Simulation summary

Task: estimate the r2SCAN+rVV10 result for LaWN3 (Pna21).
Answer: energy of formation -1.3 eV/atom

Q: What does r2SCAN+rVV10 give for europium thiosilicate (P2_1/m)?
A: The energy of formation is -1.8 eV/atom.

Task: estimate the DFT (r2SCAN) result for Cs2TlAsCl6 (Fm-3m).
Answer: energy of formation -1.5 eV/atom

Q: What does DFT (r2SCAN) give for Ta2CuSnAs4 (I-42m)?
A: The energy of formation is 0.1 eV/atom.

Task: estimate the r2SCAN+rVV10 result for Mg4S3Br2 (P-3m1).
Answer: energy of formation -1.7 eV/atom

Task: estimate the r2SCAN+U result for RbCuFeF7 (P21).
Answer: energy of formation -2.4 eV/atom

Q: What does HSE06+D3 give for IrPSe (P2_13)?
A: The energy of formation is -0.9 eV/atom.

Task: estimate the r2SCAN+rVV10 result for Ca2AuSb (I4_1/amd).
Answer: energy of formation -0.9 eV/atom